DFT results

crystal & symmetry & method & net magnetic moment [μB/atom] & observed \\
\hline
La-Y-Mg compound LaY5Mg6 & Cmmm, orthorhombic & r²SCAN & 0.01 & - \\
thallium neptunium chloride (Tl5Np2Cl12) & P1, triclinic & r2SCAN+U & 0.37 & - \\
Co-Ir compound Co3Ir & Pmmn, orthorhombic & r²SCAN & 1.61 & - \\
rhodium iron antimonide (Rh2FeSb) & I4/mmm, tetragonal & r²SCAN & 0.90 & Rh2FeSb (phase not stated): saturation moment per atom 0.7 μB (77 K, in 7 kOe) \\
Ba2Cu3O4F2 & I4/mmm & r2SCAN+U & 0.09 & - \\
CaEu(CN2)Br2 & Cm, monoclinic & r²SCAN & 1.00 & - \\
rubidium thallium nickel fluoride (Rb2TlNi2F7) & I4/mmm, tetragonal & r2SCAN+U & 0.00 & - \\
rubidium copper manganese sulfide (RbCuMnS3) & P21/m, monoclinic & r²SCAN & 0.50 & - \\
potassium silver plutonium sulfide (K4AgPu3S8) & C2/m, monoclinic & r2SCAN+rVV10 & 0.81 & - \\
iron thorium selenide (FeTh2Se5) & C2/c, monoclinic & r²SCAN & 0.00 & - \\
strontium copper nitride (Sr2CuN2) & I4/mmm, tetragonal & r²SCAN & 0.00 & - \\
Mn3CoAsP3 & Pm, monoclinic & r²SCAN & 0.00 & - \\